Simulation summary

Q: What does MACE-MPA-0 (machine-learned potential) give for BaSi6N8 in Imm2 (+1% biaxial strain in the (100) plane, other dimensions held)?
A: The strain energy Es is 2.830 meV per atom and the mean in-plane stress (negative in compression) is 3.627 GPa.